At the rev-vdW-DF2 level, Ni/Si-terminated NiSi(111): SiCl2OC(CH3)(CHC(CH3)(O))* -> SiClOC(CH3)(CHC(CH3)(O))* + Cl* (remark: this method missed its lab check; the surface itself rearranges) shows an activation barrier from the adsorbed reactant of 0.66 eV.
At the rev-vdW-DF2 level, the dissociation of adsorbed HCOOH into adsorbed HCOO and H on F-precovered Mo(110) (10.7 F atoms per nm²) (simulation cell of 1.12 nm² in the surface plane) (remark: this method missed its lab check on clean surfaces' barriers; the layer rearranges into a higher form than its reference, and a lower one may exist; the layer has a lower arrangement that the search missed; the barrier may be too high, as the path starts above the reactants' lowest state) shows an activation barrier from the adsorbed reactant of 0.82 eV and a reverse activation barrier from the separately adsorbed products of 1.85 eV.